r2SCAN+rVV10 predicts that YBiTe (No. 139) has a reflection dip wavelength λ_dip of 650 nm and a R_min at the reflectivity dip of 30 %.
r2SCAN gives CuNiRhS4 (No. 74) a reflection dip wavelength λ_dip of 740 nm and a R_min at the reflectivity dip of 39 %.
r2SCAN+rVV10 gives Y4PTe2Se (No. 10) a reflection dip wavelength λ_dip of 420 nm and a R_min at the reflectivity dip of 22 %.
r2SCAN gives Sr3Ga2Ge2 (No. 12) a reflection dip wavelength λ_dip of 600 nm and a R_min at the reflectivity dip of 39 %.
r2SCAN predicts that La3Pd4Al4 (I-43m) has a reflection dip wavelength λ_dip of 400 nm and a R_min at the reflectivity dip of 39 %.
r2SCAN predicts that Y3CuSe2 (No. 12) has a reflection dip wavelength λ_dip of 440 nm and a R_min at the reflectivity dip of 23 %.
r2SCAN predicts that MgPdAgAl (No. 216) has a reflection dip wavelength λ_dip of 510 nm and a R_min at the reflectivity dip of 21 %.
r2SCAN gives cubic PdSe2 a reflection dip wavelength λ_dip of 630 nm and a R_min at the reflectivity dip of 39 %.
r2SCAN predicts that BaPdAgSn2 (I-4m2) has a reflection dip wavelength λ_dip of 390 nm and a R_min at the reflectivity dip of 37 %.
r2SCAN predicts that HfZrZn2 (No. 123) has a reflection dip wavelength λ_dip of 390 nm and a R_min at the reflectivity dip of 46 %.
r2SCAN gives Hf3In (No. 221) a reflection dip wavelength λ_dip of 740 nm and a R_min at the reflectivity dip of 59 %.
r2SCAN gives Zr3IrCu2 (No. 65) a reflection dip wavelength λ_dip of 410 nm and a R_min at the reflectivity dip of 37 %.